{"compound": "Cd3LuY2", "space_group": "No. 164", "method": "LDA", "remark": "doubtful: it includes the strain energy of another functional's geometry", "ΔH_mix relative to YCd (Pm-3m) and LuCd (Pm-3m) [meV per atom]": -0.115}